Calculations on Y₂Ga (I4/mmm, #139) with HSE06 yield an energy of formation of -0.45 eV per atom.
Calculations on K₂LuTlI₆ (R3, #146) with PET-OMAD-S (machine-learned potential) yield an energy of formation of -1.30 eV per atom.
With RPA@r2SCAN, we obtain for Co₃AlGa₂ (P3̄m1, #164) an energy of formation of -0.33 eV per atom.
Calculations on ordered Sc₀.₅Al₀.₅N (P2/m, #10) with LDA yield an energy of formation of -1.87 eV per atom.
Calculations on Mg2BeHgTe4 (P-42m) with MACE-MPA-0 (machine-learned potential) yield an energy of formation of -0.54 eV per atom.
Calculations on ordered Cd₁.₅Zn₀.₅CuO₃ (C2, #5) with BLYP (remark: doubtful) yield an energy of formation of -0.99 eV per atom.
With LDA, we obtain for LaZnAl₃ (I4̄m2, #119) an energy of formation of -0.39 eV per atom.
Calculations on AgAuIn₂S₄ (I4̄, #82) with r2SCAN+SOC yield an energy of formation of -0.50 eV per atom.
With HSE06, we obtain for PbHg3S2Te2 (Amm2) an energy of formation of -0.26 eV per atom.
Calculations on Rb₂PdS₂ (Immm, #71) with PET-OMat-S+D3(BJ) (machine-learned potential) yield an energy of formation of -0.99 eV per atom.
Calculations on Ti₃W₃Ge₂Si (P6̄2m, #189) with r2SCAN yield an energy of formation of -0.42 eV per atom.
With r2SCAN+rVV10, we obtain for TeSeO₄ (Pmc2₁, #26) an energy of formation of -0.97 eV per atom.